First-principles data

Formula & Space group & Case & Theory & Result \\
\hline
CrSrO$_2$ & No. 123 & cell parameters taken from SrCuO$_2$ & DFT-PBEsol & electronic density of states near the Fermi level (within about 0.2 eV) 0.749 states/eV per atom; mean carrier speed at the Fermi energy 2.155 10⁵ m/s; spin polarization near the Fermi level 74.78 %; VRH shear modulus G 71.56 GPa; modulus of elasticity (Hill average) 180.2 GPa; elastic stiffness c11 248.8 GPa \\
Sc$_2$GeS$_4$ & No. 12 & - & DFT-PBEsol & cell volume per atom 20.8 Å³ per atom \\
beta-Cr$_2$N & No. 162 & at 4 gigapascals & DFT-PBEsol & electronic density of states near the Fermi level (within about 0.2 eV) 1.016 states/eV per atom \\
AlHgZr$_2$ & No. 123 & - & DFT (LDA) & cell volume per atom 19.0 Å³ per atom \\